Computed values

crystal; symmetry; functional; result
orthorhombic Ga3Sn5; Cmmm; DFT (r2SCAN); volume 24.2 Å³/atom
rhombohedral SrNi2RhGa4; R-3m; DFT (r2SCAN); "reflectance (450 nm) 42 %; reflectance (550 nm) 50 %; reflectance (633 nm) 56 %; reflectance (650 nm) 57 %"
monoclinic Sc4CoNi; C2/c; DFT (r2SCAN); largest spin moment within a sphere 0.58 μB
trigonal BaSn(AsO4)2; P-3; DFT (r2SCAN); "gap slope with pressure 26.4 meV/GPa; computed gap slope with log volume -1.24 eV; computed least direct gap slope with log volume -0.70 eV; hydrostatic bulk modulus 46.9 GPa"
monoclinic MnHfSe4; P2/m; r2SCAN+rVV10; states at the Fermi level 0.042 per eV per atom
keithconnite (Pd20Te7); -; DFT (r2SCAN); "mean Bader charge (Pd) -0.12 e; mean Bader charge (Te) 0.33 e"
cubic Cs4CaSn3Br12; Im-3m; r2SCAN+rVV10; "nearest neighbours (Ca–Br) 2.84 Å; nearest neighbours (Sn–Br) 2.88 Å; nearest neighbours (Cs–Br) 4.07 Å"
orthorhombic AlTa4Te6Se2; Imm2; r2SCAN+rVV10; "effective density of valence states at 300 K 1.5e+20 per cm³; distance to the next valence band of its spin 0.33 eV; distance to the valence top of the other spin 0.28 eV"
tetragonal Ti3Cu2; I4/mmm; DFT (r2SCAN); "permittivity at 633 nm (ε1) 0.41; permittivity at 633 nm (ε2) 27"
tetragonal HfZrON2; I4mm; r2SCAN shifted to the HSE06 gap; "refractive index at 589 nm (across c) 2.42; refractive index at 589 nm (along c) 2.09"
hexagonal Zr3Rh2Ga4; P-6; DFT (r2SCAN); volume 17.2 Å³/atom
monoclinic CuMgGe2O6; C2/c; r2SCAN+U; "electrons per atom (filled shells, O 2p) 5.1; band centre from the valence band top (filled shells, O 2p) -2.82 eV"